DFT results

| Formula | Space group | System | Method | Remark | Ionisation energy [eV] |
|---|---|---|---|---|---|
| monoclinic titanium trichloride | C2/c | freestanding sheet, number of layers: 2 | HSE06+D3(BJ) | doubtful: this k-mesh is coarse for a metal | 6.92 |